We ran HSE06 on P replacing Se (P(Se)) in Cu1 In5 S4 Se4 in P-42m, #111 (on 1 of 8 sublattice sites) and found that its computed max. energy gap near EF is 1.449 eV and its computed energy gap between occupied and unoccupied states is 0.000 eV. When Cu1 In5 S4 Se4 (phase not stated) is measured, the band gap is 1.3 eV (film, spray-pyrolysed). We ran r2SCAN+D3(BJ)-ATM on neutral interstitial Sr (Sr(i)) in Al2 Cu4 Hf1 Sr1 in P-6m2, #187 (relative to the pure elements, supercell of 32 atoms) and found that its energy of formation is 2.17 eV. We ran BLYP on ordered Hf0.25Zr0.25Ti1.5Ge in Amm2, #38 and found that its formation enthalpy is -0.51 eV per atom. We ran GGA-PBEsol on Zr substituting for V in Nb2VMo in F-43m (1 in 8) and found that its N(E) within ~0.4 eV of EF is 1.200 states/eV per atom. We ran GGA-PBEsol on Ir6Rh6Ti3Al in Fmm2 and found that its polycrystalline longitudinal sound velocity is 5.765 km/s, its vt (polycrystal) is 3.179 km/s and its θD from the mean sound velocity is 439.2 K. We ran HSE06 on a neutral O vacancy (4-fold site) in Hg2Sb2O7 in Fd-3m (44-atom cell) and found that its average nearest-neighbor outward relaxation at the defect site is -0.198 Å and its maximum host-atom displacement is 1.236 Å. We ran r²SCAN on the (110) surface of CoNiSi in Pnma (4.4 Å film) and found that its E_vac − EF is 4.83 eV. When the (110) surface of Hf2C in Fd-3m (8.1 Å film) is calculated with BLYP, the E_vac − EF is 2.58 eV. We ran MACE-MPA-0 (machine-learned potential) on ordered Zn0.25Hg0.75S in P6_3mc, #186 and found that its formation enthalpy is -0.29 eV per atom. We ran PET-OMat-S (machine-learned potential) on Ca4 P1 Sn1 in P4/mmm, #123 and found that its Voigt–Reuss–Hill shear modulus is 23.54 GPa, its Hill-averaged Young's modulus is 58.09 GPa, its C11 is 66.25 GPa, its C12 is 28.72 GPa, its C13 is 13.75 GPa and its C33 is 82.47 GPa. When a neutral Ti vacancy (site 3 of 4) in Ti3Te5 in P-1 (32-atom cell, Te-rich) is calculated with LDA (remark: doubtful: it includes the strain energy of another functional's geometry), the energy of formation is 0.52 eV. When Ag2 S1 Te2 in C2/m, #12 is calculated with vdW-DF2, the computed band gap is 0.00 eV. When Ca1 O5 Se2 in C2/c, #15 is calculated with BEEF-vdW (remark: doubtful: it includes the strain energy of another functional's geometry), the formation enthalpy is -1.50 eV per atom. When a neutral Zn-on-Y antisite (site 3 of 3) in Y6ZnGeN8 in P-42m (32-atom cell) is calculated with r²SCAN, the net spin magnetisation per cell is 1 μ_B and the highest spin moment of any atom is 0.191 μ_B. We ran GGA-PBEsol on the Nb8 Pd1 (001) surface in Fmmm, #69 (t_film = 20.6 Å) and found that its surface formation energy is 2.66 J/m2. When Au2 Ba1 Mg5 in Immm, #71 is calculated with PET-OMAD-S (machine-learned potential), the lowest zone-center optical phonon frequency (negative if imaginary) is 63.46 cm⁻¹.